formula, symmetry, system, method, result, experiment
MgTa2O4, Pnnm, no spin, DFT (r2SCAN), computed VBM–CBM gap 1.8 eV, -
ScGe3N5, Pnma, -, DFT (r2SCAN), volume 13 A^3/atom, -
CaY4Co4RuC5, P42/m, "double counting: fixed, bands: r2scan, kelvin: 600", "r²SCAN+DMFT at 600 K with a fixed double counting, paramagnetic", computed paramagnetic-phase band gap from dynamical mean-field theory 0.0 eV; largest PM-state long-lived site magnetic moment along one axis calculated with DMFT 0.63 Bohr magnetons; largest instantaneous local magnetic moment along one axis from DMFT 1.50 Bohr magnetons, -
VTiAgO5, P21/c, -, DFT (r2SCAN), ΔE_f -2.4 eV atom⁻¹, -
In2S3, P-3m1, -, r²SCAN+rVV10, volumetric mass density 4.58 g cm⁻³; E_coh 3.67 eV atom⁻¹, "In2S3 (I41/amd): cohesive energy 3.45 eV per atom (heats of formation); In2S3 (β, I41/amd): density 4.63 g/cm³ (300 K)"
VCuF4, P1, -, r²SCAN+U, magnetic moment 0.3 Bohr magnetons per atom, -
Fe10Mo2Dy, Immm, (013) surface plane, DFT (r2SCAN), specific surface energy 2.5 J m-2, -
In2NiGeO6, Pc, -, r²SCAN+U, magnetic moment 0.0 Bohr magnetons per atom, -